Simulation summary

Hf4Ga3Al (space group Pmm2); DFT-r2SCAN; small-sphere absorption in water over the 400–700 nm range: 16 μm²/μm³; small-sphere absorption in water over the 700–1350 nm range: 6.8 μm²/μm³
IrCa2Sr (space group Cmcm, No. 63); DFT-r2SCAN; small-sphere absorption in water over the 400–700 nm range: 26 μm²/μm³; small-sphere absorption in water over the 700–1350 nm range: 7.6 μm²/μm³
Sr2CuAgN (space group P4/mmm); DFT-r2SCAN; small-sphere absorption in water over the 400–700 nm range: 21 μm²/μm³; small-sphere absorption in water over the 700–1350 nm range: 12 μm²/μm³
MnMo3 (space group Pm-3n, No. 223); DFT-r2SCAN; small-sphere absorption in water over the 400–700 nm range: 9.4 μm²/μm³; small-sphere absorption in water over the 700–1350 nm range: 2.6 μm²/μm³
SnY6Se2S3 (space group C2/m, No. 12); DFT-r2SCAN; small-sphere absorption in water over the 400–700 nm range: 28 μm²/μm³; small-sphere absorption in water over the 700–1350 nm range: 12 μm²/μm³
Rh2Mg5La (space group Immm, No. 71); DFT-r2SCAN; small-sphere absorption in water over the 400–700 nm range: 23 μm²/μm³; small-sphere absorption in water over the 700–1350 nm range: 4.0 μm²/μm³
Sn12CaSr3 (space group P4/mmm, No. 123); DFT-r2SCAN; small-sphere absorption in water over the 400–700 nm range: 8.9 μm²/μm³; small-sphere absorption in water over the 700–1350 nm range: 1.8 μm²/μm³
Al3Ag2Ca2 (space group C2/m, No. 12); DFT-r2SCAN; small-sphere absorption in water over the 400–700 nm range: 19 μm²/μm³; small-sphere absorption in water over the 700–1350 nm range: 5.6 μm²/μm³
BiGa2La (space group P4/mmm, No. 123); r2SCAN+rVV10; small-sphere absorption in water over the 400–700 nm range: 14 μm²/μm³; small-sphere absorption in water over the 700–1350 nm range: 2.9 μm²/μm³
Al4PdIrNi2 (space group R-3m, No. 166); DFT-r2SCAN; small-sphere absorption in water over the 400–700 nm range: 24 μm²/μm³; small-sphere absorption in water over the 700–1350 nm range: 4.7 μm²/μm³
Al19AuLa5 (space group I4mm, No. 107); DFT-r2SCAN; small-sphere absorption in water over the 400–700 nm range: 11 μm²/μm³; small-sphere absorption in water over the 700–1350 nm range: 4.4 μm²/μm³
Ru3HoB2 (space group P6/mmm, No. 191); DFT-r2SCAN; small-sphere absorption in water over the 400–700 nm range: 17 μm²/μm³; small-sphere absorption in water over the 700–1350 nm range: 4.4 μm²/μm³
Zr7Co2Pd2 (space group Imm2); DFT-r2SCAN; small-sphere absorption in water over the 400–700 nm range: 14 μm²/μm³; small-sphere absorption in water over the 700–1350 nm range: 4.5 μm²/μm³
Zn2Ag2MgSr (space group P-3m1, No. 164); DFT-r2SCAN; small-sphere absorption in water over the 400–700 nm range: 22 μm²/μm³; small-sphere absorption in water over the 700–1350 nm range: 2.9 μm²/μm³
CuSrBaGe3 (space group Fmmm, No. 69); DFT-r2SCAN; small-sphere absorption in water over the 400–700 nm range: 13 μm²/μm³; small-sphere absorption in water over the 700–1350 nm range: 4.9 μm²/μm³
ZnNi6V (space group P4/mmm, No. 123); DFT-r2SCAN; small-sphere absorption in water over the 400–700 nm range: 10 μm²/μm³; small-sphere absorption in water over the 700–1350 nm range: 2.1 μm²/μm³